Computed values

r²SCAN predicts that FeSi-type RuGe (uniaxially strained by +0.75% along [001]) has a mean atomic volume of 14 Å^3/atom.
optB86b-vdW predicts that Fe3Co4Si (I4/mmm, No. 139) (remark: doubtful: it includes the strain energy of another functional's geometry) has a formation energy from the elements of -0.2 eV/atom.
HSE06 predicts that Ti2RuNiBi2 (I-42d, No. 122) has a calculated electronic band gap of 0.7 eV.
r2SCAN+rVV10 predicts that ordered Sr2Zn0.5Cd0.5Sn2OS6 (P-4, No. 81) has a m_e* of 0.27 m0.